Calculated properties

crystal; symmetry; theory; remark; top optical phonon [cm-1]
SnZnSe2; P4/mmm, No. 123; DFT-PBEsol; without LO-TO splitting; 145